With r2SCAN, we obtain for the Ti5Si2C3 MAX phase(01-15) surface a surface energy per unit area of 2.2 J m⁻².